First-principles data

With hybrid DFT (HSE06), we obtain for K2Pt(CN)4 (potassium platinocyanide) (Pccn) a total magnetic moment per atom of 0.00 μB/atom.